Calculated properties

rutile TiO2 with 1 Sc_Ti and 1 Li_i per 16-f.u. cell, stress-free P1 cell, most stable atomic arrangement found, axes from the ideal rutile unit cell (a ≤ b) by DFT (LDA) (remark: not checked against measurements; the rutile cell can't hold a distortion that may lower it; undoped rutile TiO2 comes out much too soft; includes local shifts around the defects) → avg. Ti polar shift ∥ a 0.006 Å, avg. Ti polar shift ∥ b 0.010 Å, average c-axis polar displacement of titanium atoms 0.010 Å, point-charge polarization with formal ionic charges 2.1 μC/cm²
perovskite-type CaTiO3 in which sodium replaces 2 of the calcium atoms and tantalum replaces 2 of the titanium atoms in 8 formula units, single stress-free SQS cell, P1, axes a_pc ≤ b_pc ≤ c_pc by DFT (LDA) (remark: not checked against measurements; the perovskite cell's tilts and polarity may come from its cation order; includes local shifts around the defects) → avg. Ti polar shift ∥ a 0.006 Å, avg. Ti polar shift ∥ b 0.014 Å, average c-axis polar displacement of titanium atoms 0.087 Å